SiC (silicon carbide) (space group F-43m), Sc_Si at the Si core of the Lomer edge dislocation, Burgers vector 1/2⟨110⟩, line along ⟨110⟩, glide plane (001), core structure: 5/7 ring, one defect per 12.3 Å of line
functional: r²SCAN
remark: this method missed its lab check in Si; the crystal between the cell's cores is strongly sheared
binding energy to the dislocation (positive = attractive) at a Fermi level 0.34 eV above the VBM: 2.20 eV
binding energy to the dislocation (positive = attractive) at a Fermi level 1.66 eV above the VBM: 2.20 eV